When a platinum substitutional on iron (Pt(Fe)) (12-fold site) in epsilon-Al8Fe5 (sublattice concentration 1/10) is calculated with HSE06 hybrid DFT, the average DOS within approximately ±0.4 eV of the Fermi level is 0.302 states/eV per atom, the spin polarisation near the Fermi level is -14.32 %, the total spin magnetic moment of the cell is 19.09 μ_B and the maximum site-projected spin moment is 2.776 μ_B.

When a rhodium substitutional on aluminum (Rh(Al)) in gamma′-AlPt3 (sublattice concentration 1/8) is calculated with r2SCAN-L, the average DOS within approximately ±0.4 eV of the Fermi level is 0.810 states/eV per atom.